Computed values

1. Pb2Nb2O7 (Fd-3m): DFT (r2SCAN) (remark: doubtful: it includes the strain energy of another functional's geometry) E_form -2.29 eV atom⁻¹
2. ordered Mg0.5Hg0.5Se (P-4m2, #115): DFT-PBE E_form -0.69 eV atom⁻¹
3. AuAg2Pd2 (Aea2, #41): PET-OMAD-S (machine-learned potential) E_form 0.14 eV atom⁻¹
4. GeO (Cmce, #64): DFT (LDA) (remark: doubtful: it includes the strain energy of another functional's geometry) E_form -1.24 eV atom⁻¹ [measured: GeO (phase not stated): formation enthalpy -261.9 kJ/mol (298 K)]
5. Sc5InAlN7 (Cm): DFT (r2SCAN) E_form -1.72 eV atom⁻¹
6. full-Heusler Co2FeSn: DFT-PBEsol E_form -0.01 eV atom⁻¹
7. CaCdO2 (P4/mmm, #123): r2SCAN+rVV10 (remark: doubtful: it includes the strain energy of another functional's geometry) E_form -1.95 eV atom⁻¹
8. ScAgHf2O6 (I-42m, #121): DFT-PBEsol E_form -2.91 eV atom⁻¹
9. In3P2Sb (I-4m2, #119): TPSS E_form -0.11 eV atom⁻¹
10. In2Al3Sb5 (R3m): PET-OMat-S (machine-learned potential) E_form -0.11 eV atom⁻¹
11. NbWTa2Ge8 (Pmmm): DFT-PBEsol E_form -0.26 eV atom⁻¹
12. HfSi2C2Sn (Imm2, #44): PET-OMAD-S (machine-learned potential) E_form -0.01 eV atom⁻¹
13. EuMoC4 (Pbam, #55): PBE+U E_form 0.48 eV atom⁻¹
14. ordered HgS0.5Se0.5 (R-3m, #166): DFT-PBE E_form -0.02 eV atom⁻¹
15. LiCu3 (I4/mmm, #139): DFT (r2SCAN) E_form -0.01 eV atom⁻¹
16. HfNb3Si4 (Pmmn, #59): MACE-MPA-0 (machine-learned potential) E_form -0.37 eV atom⁻¹
17. Hf2SnSiO8 (I-4m2, #119): DFT (r2SCAN) E_form -3.04 eV atom⁻¹
18. ErCr6Sn6 (Cmmm, #65): DFT-PBE E_form 0.06 eV atom⁻¹
19. BiMnCo2O6 (Cmcm, #63): PBE+U E_form -1.42 eV atom⁻¹
20. AgRh3Fe2O8 (R3m, #160): PBE+U E_form -1.21 eV atom⁻¹
21. Bi7AsTe4 (P3m1, #156): PBE+D3(BJ) E_form -0.07 eV atom⁻¹
22. LiAu (R-3m, #166): PET-OMat-S (machine-learned potential) E_form -0.42 eV atom⁻¹
23. Sr2HgB2O6 (R-3m): MACE-MPA-0 (machine-learned potential) E_form -2.40 eV atom⁻¹
24. ordered InP0.5Sb0.5 (R3m, #160): PET-OMat-S (machine-learned potential) E_form -0.12 eV atom⁻¹
25. In2Si2O7 (C2/m): AM05 E_form -2.19 eV atom⁻¹
26. RuFe2Ni (P4/mmm, #123): SCAN (remark: doubtful: it includes the strain energy of another functional's geometry) E_form 0.10 eV atom⁻¹
27. YNbO4 (P2_1, #4): revPBE (remark: doubtful: it includes the strain energy of another functional's geometry) E_form -2.93 eV atom⁻¹
28. CaMgPCl (R3m, #160): PBE+D3(BJ) E_form -1.47 eV atom⁻¹
29. Sc2In2AlBN6 (Cm, #8): PET-OMat-S (machine-learned potential) E_form -0.85 eV atom⁻¹
30. WNi2 (I4/mmm, #139): rSCAN (remark: doubtful: it includes the strain energy of another functional's geometry) E_form 0.04 eV atom⁻¹
31. ordered Ge0.5Si0.5O2 (Ima2, #46): DFT-PBE E_form -2.16 eV atom⁻¹
32. TaPtSi4 (Amm2, #38): DFT (r2SCAN) (remark: doubtful: it includes the strain energy of another functional's geometry) E_form -0.05 eV atom⁻¹